Computed values

* InAl3As2Bi2 [P3m1]: PET-MAD-S 1.6 (machine-learned potential) single-crystal elastic constant C44 23.00 GPa, VRH Poisson's ratio 0.287, longitudinal acoustic velocity (polycrystalline average) 3.950 km/s, polycrystalline transverse sound velocity 2.159 km/s, elastic-constant Debye temperature TD 234.3 K
* W2Nb3Ni [Pmmm]: PBEsol computed Eg 0.0 eV
* Sr4Ni3As [Pmm2]: r²SCAN+rVV10 formation enthalpy -0.3 eV per atom
* Ge8SiC7 [P3m1], +1.6% biaxial strain in (0001), no Poisson relaxation: r2SCAN computed Eg 0.0 eV
* CaGaP2O8 [C2/m]: PBEsol formation enthalpy -2.3 eV per atom
* LaHfBiO6 [P312]: PBEsol static dielectric constant 19
* Mo3Au [Pm-3n]: PBEsol bulk elastic modulus 266 GPa
* Sr2CdH6 [P-3m1]: r2SCAN elastic-constant Debye temperature TD 397.6 K